Calculated properties

r²SCAN run on Cs2MgCdBr6(10-10) surface (P-3m1), 13.1 Å film finished: surface formation energy = 0.10 J/m^2
MACE-MPA-0 (machine-learned potential) run on ScInO3(0001) surface (R-3), 14.2 Å film finished: surface formation energy = 1.33 J/m^2
PBEsol run on Fe3Ge(111) surface (Pm-3m), 6.2 Å film finished: surface formation energy = 1.83 J/m^2
PBE run on D03-ordered Fe3Co(110) surface, 6.0 Å film finished: surface formation energy = 2.43 J/m^2
MACE-MPA-0 (machine-learned potential) run on NaCdSb(010) surface (Pnma), 9.4 Å film finished: surface formation energy = 0.39 J/m^2
PW91 run on GdLi(110) surface (Pm-3m), 5.2 Å film (remark: doubtful: it includes the strain energy of another functional's geometry) finished: surface formation energy = 0.71 J/m^2
vdW-DF2 run on Cs2SnBr2I4(101) surface (I4/mmm), 13.6 Å film (remark: doubtful: it includes the strain energy of another functional's geometry) finished: surface formation energy = 0.16 J/m^2
rSCAN run on Cu3Sn(0001) surface (P63/mmc), 8.5 Å film (remark: doubtful: it includes the strain energy of another functional's geometry) finished: surface formation energy = 1.00 J/m^2
PBEsol run on Nb(110) surface, 18.5 Å film finished: surface formation energy = 2.30 J/m^2 [experiment: Nb (Im-3m): mean surface energy 2.1 J/m² (high temperature, printed temperature unit doubtful)]
PBEsol run on NbRuCoAl(110) surface (P4mm), 8.7 Å film finished: surface formation energy = 2.03 J/m^2
PBEsol run on face-centered cubic Li(001) surface, 10.8 Å film finished: surface formation energy = 0.51 J/m^2
PBEsol run on FeNiB2(010) surface (P21/m), 9.1 Å film (remark: doubtful) finished: surface formation energy = 3.31 J/m^2